Calculated properties

Re at the [1-210](10-12) STGB in hcp Ru (tilt axis [1-210], boundary plane (10-12)), one solute atom per 0.69 nm² by RPBE (remark: the same calculation in r2SCAN missed its lab check) -> segregation energy at the most stable site, relative to a substitutional site in bulk Ru (negative = favorable segregation) -0.05 eV
amorphous ternary oxide containing indium and gallium in a mole ratio of 1 to 1, O atom (neighbours Ga at 1.90 Å (which has 4 O), Ga at 1.92 Å (5 O), In at 2.07 Å (5 O)), defect-free, quenched sample 1, 1 eV broadening, energy scale calibrated to ZnO's measured peak by LAK with a full core hole on r2SCAN geometries (remark: such values missed their lab check; a learned potential made the glass) -> rising-edge energy at 0.25 Mb in the O K-edge absorption spectrum 531.60 eV, center of mass of the O K-edge XAS spectrum between 528 and 548 eV 538.76 eV, O K-edge XANES peak energy (peak 1 of 3) 534.2 eV, hν at the 2nd of 3 O K-edge absorption maxima 538.4 eV, energy of the 3rd of 3 absorption maxima at the oxygen K edge 544.8 eV
clean (111) surface of iridium, surface Ir atom (bonded to 9 Ir, and to B of the adsorbate; 0.1 Å above the adsorbate-free surface's top heavy atom) beside intact adsorbed BCl3, coverage 0.98 per nm² by PBEsol ΔSCF on r2SCAN+rVV10 geometries (remark: its lab check passed, but had no case like this; at best metastable, as a reacted form is lower) -> Ir 4f7/2 core-level binding energy relative to E_F (calibrated against one experimental peak) 60.37 eV, ΔE_B(Ir 4f7/2) relative to the substrate line -0.44 eV
amorphous ternary oxide containing gallium and zinc in a mole ratio of 1 to 1, O atom (neighbours Ga at 1.83 Å (which has 3 O), Ga at 1.86 Å (4 O), Zn at 1.94 Å (4 O); 5.49 Å from the defect) at an O vacancy holding one H (charge 0; as H on metal; the missing O was bonded to 3 Ga; nearest metals Ga at 1.8 Å, Ga at 1.9 Å, Ga at 2.3 Å, Zn at 3.1 Å and Zn at 3.2 Å) by DFT-r2SCAN (remark: not checked against measurements; a learned potential made the glass; this form is never the stable one in HSE06) -> ¹⁷O isotropic hfcc -42.5 MHz, smallest-magnitude principal value of the ¹⁷O hyperfine tensor -24.1 MHz, principal ¹⁷O hyperfine coupling constant of intermediate magnitude -24.3 MHz, largest-magnitude principal component of the oxygen-17 hyperfine interaction -79.2 MHz
fcc Cu(111) / Y-terminated C15 Al2Y(111) junction, listed from the bottom up, matched at 19:4 surface cells, strained by up to 0.4%, each crystal's close-packed rows turned from the last one's by 23° by DFT-r2SCAN (remark: an idealized interface) -> net charge per unit area of the bottom Cu from Bader analysis -8.6 e/nm², net areal Bader charge of the upper Al2Y layer 8.6 e/nm²
gas-phase dissociative ionization e⁻ + SnH3Me → SnH2Me + H⁺ + 2 e⁻ by ωB97M-V//ωB97X-D3(BJ) (remark: not checked against measurements) -> reaction threshold energy from thermochemistry at 0 K 16.68 eV
hexagonal Zr5GaSn3 (space group P6_3/mcm, #193), r2SCAN structure by HSE06 + Boltzmann transport with a constant mean free path (remark: the same calculation in r2SCAN missed its lab check; the mean Hall coefficient's sign depends on the scattering that is assumed; may not be converged; so anisotropic that a polycrystal's value can lie far from the mean) -> ordinary R_H (B ∥ a, B → 0, 295 K) -0.851 ×10⁻¹⁰ m³/C, ordinary weak-field Hall coefficient at 295 K with the field along the c axis (negative for electron-like carriers) -4.43 ×10⁻¹⁰ m³/C, 295 K ordinary Hall coeff. (low field, avg. over directions, − for electrons, + for holes) -2.04 ×10⁻¹⁰ m³/C
gaseous InH3, name: indium trihydride by ωB97M-V//ωB97X-D3(BJ) -> H 1s contribution to the orbital from which the electron is removed in vertical ionisation 67 %, In 5p contribution to the orbital from which the electron is removed in vertical ionisation 27 %, hole-orbital RMS radius (vertical ionisation) 1.8 angstrom
interstitial Ru in amorphous Ti42Si8N50, relaxed from the largest voids, mean over sites by DFT-r2SCAN (remark: a learned potential made the glass) -> Ru Bader charge in the transition state for the lowest-barrier migration hop -0.25 e, atoms-in-molecules (AIM) volume of Ru at the saddle of the easiest diffusion jump 18.8 Å³, magnetic moment of Ru at the saddle point of the jump with the lowest migration barrier 0.1 Bohr magnetons, distance between Ru and the closest neighboring atom at the saddle point of the lowest-barrier jump 2.09 angstrom
H/4H-SiC(0001) (one H on every first-layer Si), HfCl4 adsorbed, 0.98 nm² cell by transition-state theory on HSE06-D3(BJ)//r2SCAN+rVV10 (remark: not checked against measurements; on the hexagonally stacked one of this polytype's two terraces) -> log10 of the rate coefficient for molecular desorption in s⁻¹ at 150 °C 11.1, log10 of the rate coefficient for molecular desorption in s⁻¹ at 250 °C 12.1, log10 of the rate coefficient for molecular desorption in s⁻¹ at 350 °C 12.7, log10 of the rate coefficient for molecular desorption in s⁻¹ at 450 °C 13.1
amorphous In-Ga-Zn-O (In:Ga:Zn = 2:1:1), O atom (bonded to 1 Ga and 2 Zn; to 1 Ga and 3 Zn without the defect; 3.82 Å from the defect) at interstitial H (charge +1; as a hydroxyl; nearest metals Zn at 2.4 Å, Ga at 2.5 Å, In at 2.6 Å, In at 2.7 Å and In at 2.7 Å) by DFT-r2SCAN (remark: not checked against measurements; a learned potential made the glass; without the cell's charged background, about 0.2 eV higher per unit of positive charge; with the core hole its sign may differ) -> ΔE_B(O 1s, initial state) with respect to the pristine-film O average 0.18 eV, initial-state O 1s core-level binding energy shift relative to the same atom in the defect-free structure -0.31 eV
gas-phase reaction BH2(OSiMe3) → BH + SiMe3(OH) by CCSD(T)//PBE0-D3(BJ) (remark: not checked against measurements; the saddle lies below the separated products) -> one-step enthalpy of the transition state relative to the reactants at 298 K 454.7 kJ mol⁻¹
one Zn atom on free-standing monolayer 1H-MoS2 with one S vacancy in the upper face, where it lands from above by r2SCAN+rVV10 -> electrons lost by Zn according to Bader charge analysis 0.35 e, Hirshfeld atomic spin moment, Zn 0.17 Bohr magnetons, total magnetic moment 2 Bohr magnetons, nearest-neighbour Zn–Mo distance 2.62 angstrom
a-Al2O3 with a surface OH coverage of 7.2 per nm², reaction [C5H7O2]* + MoCl5 → Cl* + [C5H7O2]MoCl4* at a full inhibitor layer of acetylacetone (enol) (bound by Hacac + OH* → C5H7O2* + H2O; 3.6 per nm²), less one molecule per cell,, 1.11 nm² cell by r2SCAN+rVV10 (remark: an unconfirmed saddle; one patch of a glass that a learned potential made; the slab has a lower form) -> q_Bader of the reacting Al atom at the transition state 2.59 e, q_Bader of the reacting O atom at the transition state -1.33 e, q_Bader of the reacting Mo atom at the transition state 2.00 e, q_Bader of the reacting Cl atom at the transition state -0.60 e
bare, unpassivated amorphous InGaZnO4, F atom (bonded to Mo, and to Zn of the surface) of intact adsorbed MoF6, coverage 0.86 per nm² by HSE06 ΔSCF on r2SCAN+rVV10 geometries (remark: not checked against measurements; one small patch, and a learned potential made the glass; partly dissociated, with a bond stretched by over 18%; a bond of the surface opens) -> F 1s binding energy minus that of F bonded to Mo in gaseous MoF6 -2.25 eV
(101) face of alpha-cristobalite SiO2 carrying 4.9 hydroxyls per square nanometre as single silanols, O atom (in BCl3HHfO2; bonded to H, B and Hf) of the adsorbed product of the step B-O-H* + HfCl4 → B-O-HfCl3* + HCl (earlier: BCl3 binds at O-H and loses Cl as HCl, then H2O replaces the grafted group's Cl with OH, releasing HCl (twice)), coverage 0.61 per nm² by HSE06 ΔSCF on r2SCAN+rVV10 geometries (remark: not checked against measurements; the product may have lower forms) -> O 1s chemical shift referenced to the oxygen atom bonded to 2 H in the free H2O molecule -0.41 eV